Simulation summary

Na2Pd6P (Fm-3m) | r²SCAN | abs. cross section per particle volume (small sphere in water, 400–700 nm): 22 μm²/μm³ | abs. cross section per particle volume (small sphere in water, 700–1350 nm): 6.0 μm²/μm³
Ca2Ir2ZnAl3 (#8) | r²SCAN | abs. cross section per particle volume (small sphere in water, 400–700 nm): 22 μm²/μm³ | abs. cross section per particle volume (small sphere in water, 700–1350 nm): 6.1 μm²/μm³
YRhAu2 (#139) | r²SCAN | abs. cross section per particle volume (small sphere in water, 400–700 nm): 14 μm²/μm³ | abs. cross section per particle volume (small sphere in water, 700–1350 nm): 4.8 μm²/μm³
La2Y2Rh3 (I213) | r²SCAN | abs. cross section per particle volume (small sphere in water, 400–700 nm): 12 μm²/μm³ | abs. cross section per particle volume (small sphere in water, 700–1350 nm): 4.8 μm²/μm³
MgNi4Sb (#216) | r²SCAN | abs. cross section per particle volume (small sphere in water, 400–700 nm): 16 μm²/μm³ | abs. cross section per particle volume (small sphere in water, 700–1350 nm): 4.7 μm²/μm³
In3Ga8Sn3 (#71) | r²SCAN | abs. cross section per particle volume (small sphere in water, 400–700 nm): 5.0 μm²/μm³ | abs. cross section per particle volume (small sphere in water, 700–1350 nm): 1.4 μm²/μm³
YIrGa4 (Cmcm) | r²SCAN | abs. cross section per particle volume (small sphere in water, 400–700 nm): 13 μm²/μm³ | abs. cross section per particle volume (small sphere in water, 700–1350 nm): 4.5 μm²/μm³
Nb2PtAl3 (P63/mmc) | r²SCAN | abs. cross section per particle volume (small sphere in water, 400–700 nm): 13 μm²/μm³ | abs. cross section per particle volume (small sphere in water, 700–1350 nm): 4.8 μm²/μm³